BeP2O4F4 (C2), gap: G0W0 | the Bethe-Salpeter equation (on r²SCAN's bands) | S_1 exciton binding energy (BSE): 2.322 eV | energy of the first bright exciton relative to the lowest singlet exciton: 336 meV | energy of the first non-dark singlet exciton relative to the lowest singlet: 0.000 meV | first bright exciton's total oscillator strength: 0.12 per nm³ | oscillator strength of the first bright exciton along its strongest polarization direction: 0.4 per nm³ | energy of the lowest singlet exciton relative to the lowest triplet: 375.1 meV
NH4Cl3 (P-42m) | the Bethe-Salpeter equation (on r²SCAN's bands) | S_1 exciton binding energy (BSE): 1.893 eV | energy of the first bright exciton relative to the lowest singlet exciton: 1314 meV | energy of the first non-dark singlet exciton relative to the lowest singlet: 1314 meV | energy of the lowest singlet exciton relative to the lowest triplet: 652.4 meV
CsBiF6 (R-3), gap: G0W0 | the Bethe-Salpeter equation (on r²SCAN's bands) | S_1 exciton binding energy (BSE): 3.286 eV | energy of the first bright exciton relative to the lowest singlet exciton: 687 meV | first bright exciton's total oscillator strength: 0.84 per nm³ | oscillator strength of the first bright exciton along its strongest polarization direction: 1.3 per nm³ | energy of the lowest singlet exciton relative to the lowest triplet: 353.4 meV
RbNa3TiS4 (P-43m) | the Bethe-Salpeter equation (on r²SCAN's bands) | S_1 exciton binding energy (BSE): 2.237 eV | energy of the first bright exciton relative to the lowest singlet exciton: 206 meV | first bright exciton's total oscillator strength: 0.47 per nm³ | oscillator strength of the first bright exciton along its strongest polarization direction: 0.5 per nm³ | energy of the lowest singlet exciton relative to the lowest triplet: 221.7 meV
NaIn2AlF6 (Fm-3m) | the Bethe-Salpeter equation (on r²SCAN's bands) | S_1 exciton binding energy (BSE): 0.512 eV | energy of the first bright exciton relative to the lowest singlet exciton: 84 meV | energy of the first non-dark singlet exciton relative to the lowest singlet: 84 meV | first bright exciton's total oscillator strength: 9.88 per nm³ | oscillator strength of the first bright exciton along its strongest polarization direction: 9.9 per nm³
Sb2OF4 (Cm) | the Bethe-Salpeter equation (on r²SCAN's bands) | S_1 exciton binding energy (BSE): 1.173 eV | energy of the first bright exciton relative to the lowest singlet exciton: 0.000 meV | first bright exciton's total oscillator strength: 0.45 per nm³ | oscillator strength of the first bright exciton along its strongest polarization direction: 1.4 per nm³ | energy of the lowest singlet exciton relative to the lowest triplet: 1386.6 meV
CsMgH3 (P6_3/mmc) | the Bethe-Salpeter equation (on r²SCAN's bands) | S_1 exciton binding energy (BSE): 1.063 eV | energy of the first bright exciton relative to the lowest singlet exciton: 929 meV | energy of the lowest singlet exciton relative to the lowest triplet: 277.5 meV
ordered K0.25Na0.75Cl (Pm-3m) | the Bethe-Salpeter equation (on r²SCAN's bands) | S_1 exciton binding energy (BSE): 0.993 eV | energy of the first bright exciton relative to the lowest singlet exciton: 0.000 meV | energy of the first non-dark singlet exciton relative to the lowest singlet: 0.000 meV | first bright exciton's total oscillator strength: 9.12 per nm³ | oscillator strength of the first bright exciton along its strongest polarization direction: 9.1 per nm³ | energy of the lowest singlet exciton relative to the lowest triplet: 132.7 meV